5-atom Cu cluster on TiN(111), with a full layer of O in the places of the next N, and H on one O in three, lowest form found, unreacted with the surface by RPBE (remark: the same calculation in r2SCAN+rVV10 missed its lab check; an idealized termination) -> E_form per atom (vs. bulk metal) 1.25 eV, Eb/n relative to isolated gas-phase atoms (positive = bound) 1.79 eV, splitting energy into 3-atom + 2-atom adsorbed clusters 1.35 eV
6-atom Ta cluster on CH3-covered Si(111) with full coverage of one CH3 on each top-layer Si atom, lowest form found, unreacted with the surface by rev-vdW-DF2 (remark: the same calculation in r2SCAN+rVV10 missed its lab check) -> E_form per atom (vs. bulk metal) 3.14 eV, Eb/n relative to isolated gas-phase atoms (positive = bound) 5.12 eV
Ta_6 on the (101) face of α-cristobalite SiO2, single silanol number 4.9 OH/nm², lowest form found, unreacted with the surface by GGA-PBEsol (remark: the same calculation in r2SCAN+rVV10 missed its lab check; may include a change of the surface itself; rests on an intact structure that is metastable against reacting with the surface; a cluster changed between flat and heaped in this method; the flat form isn't level) -> E_form per atom (vs. bulk metal) 2.98 eV, Eb/n relative to isolated gas-phase atoms (positive = bound) 5.95 eV, splitting energy into 4-atom + 2-atom adsorbed clusters 6.24 eV, splitting energy into 3-atom + 3-atom adsorbed clusters 7.29 eV
adsorbed Ru4 cluster on otherwise adsorbate-free wurtzite ZnO(10-10), lowest form found, unreacted with the surface by rev-vdW-DF2 (remark: the same calculation in r2SCAN+rVV10 missed its lab check; its magnetic state differs between methods) -> E_form per atom (vs. bulk metal) 2.70 eV, Eb/n relative to isolated gas-phase atoms (positive = bound) 4.46 eV
4-atom aluminum nucleus on the clean monoclinic HfO2(-111) surface, lowest form found, unreacted with the surface by GGA-PBEsol (remark: the same calculation in r2SCAN+rVV10 missed its lab check) -> E_form per atom (vs. bulk metal) 0.92 eV, Eb/n relative to isolated gas-phase atoms (positive = bound) 2.89 eV, splitting energy into 2-atom + 2-atom adsorbed clusters 1.32 eV
Ru5/MoS2 monolayer, freestanding, with 1 in 16 top S atoms vacant, lowest form found, unreacted with the surface by r2SCAN+rVV10 (remark: this method missed its lab check) -> E_form per atom (vs. bulk metal) 2.23 eV, Eb/n relative to isolated gas-phase atoms (positive = bound) 4.44 eV
2-atom palladium nucleus on the clean GaN(10-10) surface, lowest form found, unreacted with the surface by r2SCAN+rVV10 (remark: this method missed its lab check; this method wrongly makes the bulk metal magnetic) -> E_form per atom (vs. bulk metal) 1.30 eV
Cu_6/β-Si3N4(10-10) with surface NH2 and NH densities of 4.5 and 4.5 nm⁻², respectively, lowest form found, unreacted with the surface by rev-vdW-DF2 (remark: the same calculation in r2SCAN+rVV10 missed its lab check) -> E_form per atom (vs. bulk metal) 1.25 eV, Eb/n relative to isolated gas-phase atoms (positive = bound) 2.35 eV, splitting energy into 4-atom + 2-atom adsorbed clusters 1.12 eV, splitting energy into 3-atom + 3-atom adsorbed clusters 1.91 eV
cluster of 5 cobalt atoms on the ruthenium (0001) surface with a quarter monolayer of oxygen ordered (2×2) in hcp hollow sites, lowest form found, unreacted with the surface by r2SCAN+rVV10 (remark: this method missed its lab check; rests on an intact structure that is metastable against reacting with the surface; the slab's magnetism may be an artefact; the reference is hcp Co, though this method puts fcc lower) -> E_form per atom (vs. bulk metal) 0.90 eV
Re4 cluster adsorbed on monolayer WSe2, lowest form found, unreacted with the surface by GGA-PBEsol (remark: the same calculation in r2SCAN+rVV10 missed its lab check) -> E_form per atom (vs. bulk metal) 4.10 eV, Eb/n relative to isolated gas-phase atoms (positive = bound) 4.68 eV
2-atom cobalt nucleus on the clean MgO(100) surface, lowest form found, unreacted with the surface by r2SCAN+rVV10 (remark: this method missed its lab check; the reference is hcp Co, though this method puts fcc lower) -> E_form per atom (vs. bulk metal) 2.84 eV
Pd_6/graphene, lowest form found, unreacted with the surface by r2SCAN+rVV10 (remark: this method missed its lab check; this method wrongly makes the bulk metal magnetic) -> E_form per atom (vs. bulk metal) 1.88 eV
6-atom Ru cluster on bare β-Mo2N(001), lowest form found, unreacted with the surface by GGA-PBEsol (remark: the same calculation in r2SCAN+rVV10 missed its lab check; a larger cell may hold a lower, longer shape) -> E_form per atom (vs. bulk metal) 1.27 eV, Eb/n relative to isolated gas-phase atoms (positive = bound) 6.50 eV
Cu_2 cluster on the clean α-MoO3(010) surface, lowest form found, unreacted with the surface by r2SCAN+rVV10 (remark: this method missed its lab check; may include a change of the surface itself) -> E_form per atom (vs. bulk metal) 0.98 eV, Eb/n relative to isolated gas-phase atoms (positive = bound) 3.15 eV
a 2-atom Co cluster on 4H-SiC(0001), with one H on each top Si atom, lowest form found, including any reaction with the surface by r2SCAN+rVV10 (remark: this method missed its lab check; it reacts with the surface, and a lower structure may well be missing; the reference is hcp Co, though this method puts fcc lower) -> E_form per atom (vs. bulk metal) 2.16 eV
Cu_5/Si0.5Ge0.5(100)-(2×1) with each surface dimer atom capped by one H, lowest form found, unreacted with the surface by rev-vdW-DF2 (remark: the same calculation in r2SCAN+rVV10 missed its lab check; rests on an intact structure that is metastable against reacting with the surface) -> E_form per atom (vs. bulk metal) 1.19 eV, Eb/n relative to isolated gas-phase atoms (positive = bound) 2.41 eV, splitting energy into 3-atom + 2-atom adsorbed clusters 0.94 eV